Nb2MoRu4Ag [P4/mmm] was studied in DFT-LDA, where its computed band-gap energy equals 0.00 eV. Within WC, NaFeF3 [Cmcm] is found to have a computed band-gap energy of 0.00 eV. Within HSE06 hybrid DFT, AuPSr [I-4m2] is found to have a computed band-gap energy of 0.00 eV. Within CAM-B3LYP, AgAuLi2P4 [P1] ((1,1) superlattice) (remark: doubtful: the step to a band edge, which was taken from another method's bands, may not hold here) is found to have a computed band-gap energy of 2.95 eV. Within HSE06 hybrid DFT, Cd3Y [Fm-3m] is found to have a computed band-gap energy of 0.00 eV. Within DFT (PBEsol), LaMnRh2Y [Pmmm] ((1,1) superlattice) is found to have a computed band-gap energy of 0.00 eV. Within DFT (PBEsol), Rh3Ti2Zn3 [R-3m] ((1,1) superlattice) is found to have a computed band-gap energy of 0.00 eV. CoMnSi [Pnma] was studied in optB88-vdW, where its computed band-gap energy equals 0.00 eV.